Simulation summary

We ran transition-state theory on optB88-vdW//r²SCAN+rVV10 on the reaction Ru(tmm)(CO)3 → Ru(tmm)(CO)2* + CO (Ru(tmm)(CO)3 = tricarbonyl(trimethylenemethane)ruthenium) at a full inhibitor layer of butanethiol (bound by BuSH + F* → C4H9S* + HF; 4.2 per nm²), less one molecule per cell, on a-HfO2 surface covered with fluorine at 6.7 atoms/nm² (1.19 nm² cell, gas at 10 Pa) (remark: not checked against measurements; one patch of a glass that a learned potential made; the slab has a lower form; with estimated vibrations) and found that its log10 of the net rate per site in s⁻¹, ignoring competing reactions (150 °C) is -11.8, its log10 of the net rate per site in s⁻¹, ignoring competing reactions (250 °C) is -9.7 and its log10 of the net rate per site in s⁻¹, ignoring competing reactions (350 °C) is -8.3. When the reaction Co(C5H5)* + H2 → CoH* + CpH on amorphous SiO2 with 4.1 OH per nm², carrying the product of O-H* + CoCp2 → O-Co(C5H5)* + CpH (1.45 nm² cell, gas at 10 Pa) is calculated with transition-state theory on optB88-vdW//r²SCAN+rVV10 (remark: not checked against measurements; a spin crossing wasn't calculated; one patch of a glass that a learned potential made; the precursor's own reaction is doubtful; the product can fall back, so it assumes a further step that takes 1 s; the slab has a lower form), the log10 of the net rate per site in s⁻¹, ignoring competing reactions (150 °C) is -10.0, the log10 of the net rate per site in s⁻¹, ignoring competing reactions (250 °C) is -10.3, the log10 of the net rate per site in s⁻¹, ignoring competing reactions (350 °C) is -10.4 and the log10 of the net rate per site in s⁻¹, ignoring competing reactions (450 °C) is -8.6. We ran transition-state theory on optB88-vdW//r²SCAN+rVV10 on the reaction [C6H5N]H* + LaCp3 → [C6H5N]La(C5H5)2* + CpH (LaCp3 = tris(cyclopentadienyl)lanthanum) at a full inhibitor layer of aniline (bound by aniline → C6H6N* + ½ H2; 2.7 per nm²) on bare W(110) slab (1.48 nm² cell, gas at 10 Pa) (remark: not checked against measurements; with estimated vibrations) and found that its log10 of the net rate per site in s⁻¹, ignoring competing reactions (150 °C) is -5.9, its log10 of the net rate per site in s⁻¹, ignoring competing reactions (250 °C) is -3.4 and its log10 of the net rate per site in s⁻¹, ignoring competing reactions (350 °C) is -3.2. When the reaction [C7H5O2]* + Ru(tmm)(CO)3 → [C7H5O2]Ru(tmm)(CO)2* + CO (Ru(tmm)(CO)3 = tricarbonyl(trimethylenemethane)ruthenium) at a full inhibitor layer of benzoic acid (bound by PhCOOH → C7H5O2* + ½ H2; 1.9 per nm²) on bare Ru(0001) (1.57 nm² cell, gas at 10 Pa) is calculated with transition-state theory on rev-vdW-DF2//r²SCAN+rVV10 (remark: not checked against measurements; an unconfirmed saddle; with estimated vibrations), the log10 of the net rate per site in s⁻¹, ignoring competing reactions (150 °C) is -16.9, the log10 of the net rate per site in s⁻¹, ignoring competing reactions (250 °C) is -13.9 and the log10 of the net rate per site in s⁻¹, ignoring competing reactions (350 °C) is -11.8. When the reaction [C2H5S]* + Ru(EtCp)2 → EtCp* + [C2H5S]Ru(EtCp) (Ru(EtCp)2 = bis(ethylcyclopentadienyl)ruthenium) at a full inhibitor layer of diethyl disulfide (bound by Et2S2 → 2 C2H5S*; 2.8 per nm²) on bare TiN(100) (1.78 nm² cell, gas at 10 Pa) is calculated with transition-state theory on r²SCAN+rVV10 (remark: not checked against measurements; from a constrained structure, not a true saddle; its electronic state is in doubt; the final products' energy is unknown; with estimated vibrations), the log10 of the net rate per site in s⁻¹, ignoring competing reactions (150 °C) is -55.5, the log10 of the net rate per site in s⁻¹, ignoring competing reactions (250 °C) is -45.1 and the log10 of the net rate per site in s⁻¹, ignoring competing reactions (350 °C) is -38.0. We ran transition-state theory on optB88-vdW//r²SCAN+rVV10 on the reaction HfCp(NMe2)3 → Hf(C5H5)(NMe2)2* + NMe2* (HfCp(NMe2)3 = (cyclopentadienyl)tris(dimethylamido)hafnium) at a full inhibitor layer of butyltrihydroxysilane (bound by Si(nBu)(OH)3 → SiC4H11O3* + ½ H2; 5.4 per nm²) on bare Cu(111) slab (1.48 nm² cell, gas at 10 Pa) (remark: not checked against measurements; a surface atom is drawn up, over an unknown barrier; from a constrained structure, not a true saddle; its electronic state is in doubt; the final products' energy is unknown; the reference layer relaxed to a lower form; with estimated vibrations) and found that its log10 of the net rate per site in s⁻¹, ignoring competing reactions (150 °C) is -36.7, its log10 of the net rate per site in s⁻¹, ignoring competing reactions (250 °C) is -30.8 and its log10 of the net rate per site in s⁻¹, ignoring competing reactions (350 °C) is -26.7.